crystal, case, theory, remark, isotropic ¹²¹Sb hyperfine coupling a [MHz], axial ¹²¹Sb hyperfine coupling b (A∥ = a + 2b) [MHz]
A-La₂O₃, "substitutional Sb on the La site, charge -1, spin 1/2, about Cs symmetry, nucleus: Sb with 3 O at 2.04 to 2.17 Å, part of the defect and with the most spin", r²SCAN on HSE06 geometries, this charge is never the stable one; the isotropic part lacks core polarization; in a test radical the isotropic part was over 25% off the all-electron value, 116, 384